Simulation summary

Task: estimate the LAK + Boltzmann transport with a constant mean free path result for ScBe5 in P6/mmm, hexagonal (relaxed using the r2SCAN functional) (remark: the same calculation in r2SCAN missed its lab check).
Answer: ordinary weak-field Hall coefficient at 295 K (negative if electron-like) (field along a) 2.36 ×10⁻¹⁰ m³/C, ordinary weak-field Hall coefficient at 295 K (negative if electron-like) (field along c) 0.095 ×10⁻¹⁰ m³/C and ordinary weak-field Hall coefficient at 295 K (negative if electron-like) (averaged over directions) 1.61 ×10⁻¹⁰ m³/C

Q: What does r²SCAN + Boltzmann transport with a constant mean free path give for Chevrel phase LiMo6S8 (relaxed using the r2SCAN functional) (remark: this method missed its lab check; the bands' parts of the mean Hall coefficient nearly cancel, so unequal scattering could change even its sign)?
A: The ordinary weak-field Hall coefficient at 295 K (negative if electron-like) (field along a) is 1.32 ×10⁻¹⁰ m³/C, the ordinary weak-field Hall coefficient at 295 K (negative if electron-like) (field along c) is 0.424 ×10⁻¹⁰ m³/C and the ordinary weak-field Hall coefficient at 295 K (negative if electron-like) (averaged over directions) is 1.02 ×10⁻¹⁰ m³/C.

Q: What does HSE06 + Boltzmann transport with a constant mean free path give for NbOsTe4 in Pmn21 (r2SCAN structure, axes a < b < c) (remark: the same calculation in r2SCAN missed its lab check; without dispersion, so weakly bound layers or chains may lie too far apart; so anisotropic that a polycrystal's value can lie far from the mean)?
A: The ordinary weak-field Hall coefficient at 295 K (negative if electron-like) (field along a) is 46.9 ×10⁻¹⁰ m³/C, the ordinary weak-field Hall coefficient at 295 K (negative if electron-like) (field along b) is 17.8 ×10⁻¹⁰ m³/C, the ordinary weak-field Hall coefficient at 295 K (negative if electron-like) (field along c) is 16.9 ×10⁻¹⁰ m³/C and the ordinary weak-field Hall coefficient at 295 K (negative if electron-like) (averaged over directions) is 27.2 ×10⁻¹⁰ m³/C.

Task: estimate the r²SCAN + Boltzmann transport with a constant relaxation time result for LaAu in Pnma, orthorhombic (r2SCAN-optimized geometry with lattice parameters b < c < a) (remark: this method missed its lab check on Hall coefficients for a constant mean free path; a component's sign depends on the scattering that is assumed).
Answer: ordinary weak-field Hall coefficient at 295 K (negative if electron-like) (field along a) 7.11 ×10⁻¹⁰ m³/C, ordinary weak-field Hall coefficient at 295 K (negative if electron-like) (field along b) -2.30 ×10⁻¹⁰ m³/C, ordinary weak-field Hall coefficient at 295 K (negative if electron-like) (field along c) -7.89 ×10⁻¹⁰ m³/C and ordinary weak-field Hall coefficient at 295 K (negative if electron-like) (averaged over directions) -1.02 ×10⁻¹⁰ m³/C

Task: estimate the LAK + Boltzmann transport with a constant mean free path result for ScNi in Pm-3m, cubic (relaxed using the r2SCAN functional) (remark: the same calculation in r2SCAN missed its lab check).
Answer: ordinary weak-field Hall coefficient at 295 K (negative if electron-like) -0.312 ×10⁻¹⁰ m³/C

Q: What does LAK + Boltzmann transport with a constant mean free path give for BaCu2As2 in I4/mmm, tetragonal (relaxed using the r2SCAN functional) (remark: the same calculation in r2SCAN missed its lab check)?
A: The ordinary weak-field Hall coefficient at 295 K (negative if electron-like) (field along a) is 1.08 ×10⁻¹⁰ m³/C, the ordinary weak-field Hall coefficient at 295 K (negative if electron-like) (field along c) is 1.31 ×10⁻¹⁰ m³/C and the ordinary weak-field Hall coefficient at 295 K (negative if electron-like) (averaged over directions) is 1.16 ×10⁻¹⁰ m³/C.

Q: What does HSE06 + Boltzmann transport with a constant mean free path give for Hf2Ga in I4/mcm, tetragonal (relaxed using the r2SCAN functional) (remark: the same calculation in r2SCAN missed its lab check)?
A: The ordinary weak-field Hall coefficient at 295 K (negative if electron-like) (field along a) is 0.626 ×10⁻¹⁰ m³/C, the ordinary weak-field Hall coefficient at 295 K (negative if electron-like) (field along c) is 7.06 ×10⁻¹⁰ m³/C and the ordinary weak-field Hall coefficient at 295 K (negative if electron-like) (averaged over directions) is 2.77 ×10⁻¹⁰ m³/C.

Task: estimate the r²SCAN + Boltzmann transport with a constant mean free path result for LaRhSn in P-62m, hexagonal (relaxed using the r2SCAN functional) (remark: this method missed its lab check).
Answer: ordinary weak-field Hall coefficient at 295 K (negative if electron-like) (field along a) 0.007 ×10⁻¹⁰ m³/C, ordinary weak-field Hall coefficient at 295 K (negative if electron-like) (field along c) 5.13 ×10⁻¹⁰ m³/C and ordinary weak-field Hall coefficient at 295 K (negative if electron-like) (averaged over directions) 1.72 ×10⁻¹⁰ m³/C

Q: What does PBEsol + Boltzmann transport with a constant mean free path give for Ta5Ge3B in P63/mcm, hexagonal (relaxed using the r2SCAN functional) (remark: the same calculation in r2SCAN missed its lab check; a component's sign depends on the scattering that is assumed)?
A: The ordinary weak-field Hall coefficient at 295 K (negative if electron-like) (field along a) is -2.01 ×10⁻¹⁰ m³/C, the ordinary weak-field Hall coefficient at 295 K (negative if electron-like) (field along c) is 0.937 ×10⁻¹⁰ m³/C and the ordinary weak-field Hall coefficient at 295 K (negative if electron-like) (averaged over directions) is -1.03 ×10⁻¹⁰ m³/C.

Q: What does PBEsol + Boltzmann transport with a constant relaxation time give for La2Te5 in Cmcm, orthorhombic (r²SCAN geometry, a < c < b setting) (remark: the same calculation in r2SCAN missed its lab check on Hall coefficients for a constant mean free path; without dispersion, so weakly bound layers or chains may lie too far apart; the mean Hall coefficient's sign depends on the scattering that is assumed; may not be converged; so anisotropic that a polycrystal's value can lie far from the mean; numerically unsure, as it hardly conducts in one direction)?
A: The ordinary weak-field Hall coefficient at 295 K (negative if electron-like) (field along a) is -1.84 ×10⁻¹⁰ m³/C, the ordinary weak-field Hall coefficient at 295 K (negative if electron-like) (field along b) is 1.14 ×10⁻¹⁰ m³/C, the ordinary weak-field Hall coefficient at 295 K (negative if electron-like) (field along c) is -3.37 ×10⁻¹⁰ m³/C and the ordinary weak-field Hall coefficient at 295 K (negative if electron-like) (averaged over directions) is -1.36 ×10⁻¹⁰ m³/C.

Task: estimate the HSE06 + Boltzmann transport with a constant relaxation time result for AgTe3 in Im-3m, cubic (relaxed using the r2SCAN functional) (remark: the same calculation in r2SCAN missed its lab check on Hall coefficients for a constant mean free path; without dispersion, so weakly bound layers or chains may lie too far apart; the lattice has imaginary phonons at 295 K in one or more functionals).
Answer: ordinary weak-field Hall coefficient at 295 K (negative if electron-like) -1.34 ×10⁻¹⁰ m³/C

Task: estimate the LAK + Boltzmann transport with a constant mean free path result for Mg3Co2Ga7 in C2/c, monoclinic (r²SCAN geometry, a < c < b setting) (remark: the same calculation in r2SCAN missed its lab check; so anisotropic that a polycrystal's value can lie far from the mean).
Answer: ordinary weak-field Hall coefficient at 295 K (negative if electron-like) (averaged over directions) 1.52 ×10⁻¹⁰ m³/C